| crystal | symmetry | case | functional | remark | result |
|---|---|---|---|---|---|
| the reaction HCO* → CH* + O* on Al-terminated Al3Ta(110) | - | - | r²SCAN+rVV10//rev-vdW-DF2 | not checked against measurements | ΔE_rxn (species adsorbed separately) -1.73 eV |
| clean TiN(100) surface | - | ordered monolayer of the phosphonic acid C12H11O3P (R-PO(OH)2 → RPO3H* + ½ H2, R = biphenyl-4-yl), packing density 4.48 molecules/nm², 2 per supercell | rev-vdW-DF2 | not checked against measurements | energy change per molecule on reaction of the gas with the uncoated surface (negative if energy is released) -3.57 eV; area-normalised energy of reaction between the uncoated substrate and the vapour (negative when exothermic) -16.0 eV/nm²; work function of the unfunctionalized surface 3.19 eV |
| m-ZrO₂ | - | O-site Cl (ClO), charge +2, spin 1/2, on the O site with 3 Zr at a mean 2.09 Å, about C1 symmetry, nucleus: O with 3 Zr at 2.15 to 2.33 Å and 1 Cl at 2.40 Å, with the most spin | r²SCAN on HSE06 geometries | this charge is never the stable one; in a test radical the isotropic part was over 25% off the all-electron value | isotropic part of the ¹⁷O hyperfine tensor -83.8 MHz; ¹⁷O axial hyperfine parameter b with A∥ = a + 2b -103 MHz |
| pristine (0001) facet of β-phase Si₃N₄ | - | Cl atom (bonded to Si of the surface) of reacted SiH2Cl2 (split into ClH2Si (on N and Si) and Cl (on Si)), adsorption density 0.67 nm⁻² | HSE06 ΔSCF on r²SCAN+rVV10 geometries | not checked against measurements; the surface is metastable, as it has a lower form; other products may be lower | Cl 2p3/2 core-level shift with respect to Si-bound Cl in gaseous SiH₂Cl₂ -1.32 eV |
| hydroxylated wz-ZnO(0001) with a bridging OH density of 5.6 nm⁻², after HCl adsorption to 1.8 nm⁻² | - | 1.08 nm² slab cell | r²SCAN+rVV10 | a rebuilt layer, which a real surface needn't reach; from a provisional projection; the polar slab has an unscreened field | Cl-Zn ICOHP (avg.), added Cl attached to 1 Zn -1.92 eV; mean ICOBI per Cl–Zn bond, added Cl with 1 Zn neighbours 0.28 |
| electron-impact fragmentation of GeH₃(NH₂) gas into the cation GeH₂(NH₂)⁺ and the atomic anion H⁻ | - | - | PBE0-D3(BJ)//ωB97X-D3(BJ) | not checked against measurements | 0 K thermochemical threshold energy 9.59 eV |
| rhombohedral ZnInGaO₄ | R3m | Mg at an interstitial site (Mgᵢ) | DFT (r2SCAN) | - | QTAIM charge of the Mg atom with the defect in the +2 charge state 1.73 e |
| H₂(ads) → 2 H(ads) on Ir(111) with 13.6 preadsorbed F atoms per nm² | - | slab cell with a surface area of 1.03 nm² | RPBE//rev-vdW-DF2 | not checked against measurements | ΔE_rxn (species adsorbed separately) 0.02 eV |